Computed values

r2SCAN predicts that Al4Ge2La2Ni in I4/mmm has a mean density of states in a window of roughly ±0.2 eV centred on EF of 0.499 states/eV per atom.
LDA predicts that In2O6PbSn in R-3 has a CBM effective mass of 0.28 m_e.
PBEsol predicts that Ir2PtCu in P4/mmm has an E_f of 0.2 eV atom⁻¹.
r2SCAN predicts that Ga4S2Se3 in C2/m has a mean Ga-site bond distance (CN = 6) of 2.625 angstrom.
HLE17 gives Ni2Au3CuSn6 in P-31m (+1% biaxial strain in the (0001) plane) a calculated bandgap energy of 0.0 eV.
PET-MAD-S 1.6 (machine-learned potential) predicts that AuCdY2 in Fm-3m has an E_f of -0.6 eV atom⁻¹.
LDA+U gives FLi3O4S in P-43m a CBM effective mass of 0.72 m_e.
MACE-MPA-0 (machine-learned potential) gives Ti2AuAg in Pmm2 a bulk modulus B0 of 121 GPa.
Hartree-Fock+SOC predicts that IrKTe2 in P-3m1 has a second-order elastic constant C33 of 65.83 GPa, a second-order elastic constant C44 of 21.28 GPa, a Poisson's ratio νH in the Hill approximation of 0.219, a longitudinal wave velocity of the polycrystalline aggregate of 3.639 km s⁻¹, an aggregate shear-wave velocity VS of 2.182 km s⁻¹ and a Debye temperature from elastic constants of 230.2 K.
PET-OMat-S (machine-learned potential) gives Pb3Sn2S2Te3 in R3m (remark: without LO-TO splitting) a maximum zone-center phonon frequency (no LO-TO splitting) of 207 cm-1.
r2SCAN gives FK3O4Se in I4/mcm an E_f of -1.9 eV atom⁻¹.
MACE-MPA-0 (machine-learned potential) predicts that Ge4Li4Y3 in Immm has a cell volume per atom of 19 Å³/atom.